Computed values

Compound; Symmetry; Case; Functional; Remark; Result
V₃B₂; P4/mbm; -; HSE06; -; mean density of states in a window of roughly ±0.4 eV centred on EF 0.255 states/eV per atom
AgCu7; Fmmm; -; vdW-DF2; -; mean density of states in a window of roughly ±0.4 eV centred on EF 0.285 states/eV per atom
YRhPtSi₂; I-4m2; neutral vacancy on the silicon sublattice (VSi), 25-atom supercell, elemental reference states; SevenNet-l3i5 (machine-learned potential); -; E_f 1.9 eV
La₄In₂O; I4/mmm; -; MACE-MPA-0 (machine-learned potential); -; V/N 29 Å^3/atom
MgPt₆Pd; Fm-3m; neutral interstitial hydrogen atom (Hᵢ), 32-atom host supercell; rev-vdW-DF2; -; mean density of states in a window of roughly ±0.4 eV centred on EF 0.940 states/eV per atom
PtAg₃; Pm-3m; antimony incorporated on the platinum sublattice (SbPt), 1 in every 8 substituted; r2SCAN; -; "cell parameter a 4.074 Å; mean distance between the dopant and its 12 nearest neighbours 2.946 Å; volume change per atom 1.666 %"
ordered Ta₀.₂₅Nb₀.₇₅W; Pmmm; molybdenum incorporated on the tungsten sublattice (MoW) (next to 8 Nb), 12.5% Mo doping; HSE06; -; mean density of states in a window of roughly ±0.4 eV centred on EF 0.609 states/eV per atom
Ag₃SbO₄; P4₁22; -; r2SCAN; doubtful: the gap is so narrow that the bands may be inverted; harmonic mean of the directional hole effective masses 2.267 m₀
Sc₄Ru₃Ga; R-3m; -; WC; doubtful: it includes the strain energy of another functional's geometry; enthalpy of formation -0.6 eV atom⁻¹
Pt₂Ag; P3; neutral antisite platinum on the silver sublattice (PtAg) (next to 3 Ag and 9 Pt), 36-atom host supercell; r2SCAN; -; mean density of states in a window of roughly ±0.4 eV centred on EF 0.843 states/eV per atom
RhCo₃N; Pm-3m; neutral vacancy on the nitrogen sublattice (VN), 40-atom supercell, elemental reference states; r2SCAN; -; E_f 0.0 eV
Ti4AlSnC2; P-6m2; neutral Al vacancy, 32-atom cell, from the pure elements; AM05; doubtful: it includes the strain energy of another functional's geometry; E_f 3.1 eV
CrMnAl₂; -; thin film exposing the (110) face, approximately 10 Å thick; PBEsol; -; work function 4.6 eV
Rb₂CdNiF₆; Fm-3m; neutral vacancy on the rubidium sublattice (VRb), 30-atom host supercell; HSE06; "not the ground state; doubtful: the run may have ended in a false, metastable or unconverged electronic or spin state"; "theoretical widest DOS gap near the Fermi level EF 4.494 eV; theoretical E_gap (HOMO-LUMO) 0.000 eV; total spin magnetic moment of the cell 4.995 μ_B; largest atomic spin magnetic moment 1.662 μ_B"
Sc₄Ag₂ZnAl; R-3m; neutral antisite aluminum on the scandium sublattice (AlSc) (8-fold site), 32-atom host supercell; PBEsol; -; mean density of states in a window of roughly ±0.4 eV centred on EF 0.893 states/eV per atom
double perovskite La₂ZnIrO₆(010) surface; -; 8.6 Å thin film; PBEsol; doubtful: two programs disagree under PBEsol; total magnetic moment per atom 0.1 μ_B/atom